formula & symmetry & method & remark & bulk modulus B [GPa] \\
\hline
FeCuTi4Si4 & Cm, monoclinic & PET-OMat-S (machine-learned potential) & - & 151 \\
ZrCoZn & P-62m, hexagonal & MACE-MPA-0 (machine-learned potential) & - & 129 \\
SrRh2Zn2 & I4/mmm, tetragonal & MACE-MPA-0 (machine-learned potential) & - & 72 \\
Mn5Co6Si & Immm, orthorhombic & MACE-MPA-0 (machine-learned potential) & - & 175 \\
Sr4PoS3 & Pm-3m, cubic & DFT (PBEsol) & - & 45 \\
ordered Si0.25Ge0.75S2 & I-42m, tetragonal & rev-vdW-DF2 & - & 33 \\
Nb2Zr2B3 & C2/m, monoclinic & PET-OMAD-S (machine-learned potential) & - & 157 \\
InBiTe2 & Cm & DFT (PBEsol) & - & 31 \\
La3CeCo2Ni2N2 & Fmmm, orthorhombic & SevenNet-l3i5 (machine-learned potential) & - & 89 \\
ordered Mo1.5W1.5Si & R32, rhombohedral & r2SCAN meta-GGA & - & 281 \\
Ge10SnSi3C2 & Cm, monoclinic & PET-MAD-S 1.6 (machine-learned potential) & - & 85 \\
In4GaAs4Sb & Cm, monoclinic & MACE-MPA-0+D3(BJ) (machine-learned potential) & - & 54 \\
MnRuCoSi & F-43m, cubic & DFT (PBEsol) & - & 256 \\
Ba2SnBi2 & Immm, orthorhombic & DFT (PBEsol) & - & 36 \\
Sr8Mg & I4/mmm, tetragonal & PET-MAD-S 1.6 (machine-learned potential) & - & 13 \\
MgCo2As2 & Fmmm, orthorhombic & r2SCAN meta-GGA & doubtful & 116 \\
K2HfH2F4 & Amm2, orthorhombic & r2SCAN meta-GGA & - & 58 \\
AgCuIn2TeS3 & Cm & PET-MAD-S 1.6 (machine-learned potential) & - & 56 \\
Zr2TiN2 & C2/m, monoclinic & PET-MAD-S 1.6 (machine-learned potential) & - & 182 \\
Sr3Mg2Cu2As4 & P-3m1 & DFT (PBEsol) & - & 58 \\
Nb3V3IrAu & R3, rhombohedral & PET-OMat-S (machine-learned potential) & - & 195 \\
Cd2HgSSe2 & Cmc21, orthorhombic & Stillinger-Weber (force field) & - & 57 \\
ScAuIn & P63/mmc, hexagonal & PET-OMat-S (machine-learned potential) & - & 83 \\
Co7Pd4Ni3 & P3m1, trigonal & PET-OMat-S (machine-learned potential) & - & 185 \\